First-principles data

Crystal & Symmetry & System & lab value & Method & Calculated min. direct gap [eV] \\
\hline
trigonal ordered Al$_{0.5}$Ga$_{0.5}$N & P3m1 & under biaxial strain of -1% in the (11$\bar{2}$0) plane & - & r2SCAN & 3.471 \\
monoclinic PtSn$_{3}$S$_{6}$Se$_{2}$ & Cm & at 3 GPa & - & PBE+D3(BJ) & 0.730 \\
10H-SiC & P3m1 & under biaxial strain of +2.4% in the (0001) plane & unstrained SiC (3C, F-43m): smallest direct gap 6.0 eV (298 K) & GFN1-xTB (tight binding) & 2.990 \\
PbMgSeTe & R3m & - & - & HSE06@PBE & 1.383 \\